When an O vacancy with added Se near the interface of amorphous SiO2 on amorphous InGaZnO4 (1.3 Å into the amorphous InGaZnO4 from interface 1) is calculated with r2SCAN meta-GGA (remark: one site in one model; a lower structure may be missing; includes a wider rearrangement of the stack; not checked against measurements), the E_bind of Se (isolated-atom reference, positive = stable against loss of the atom), same charge +2 with and without the atom is 1.70 eV and the dissociation energy for release of a free Se atom, EF = E_CBM of a-InGaZnO₄ is 2.68 eV.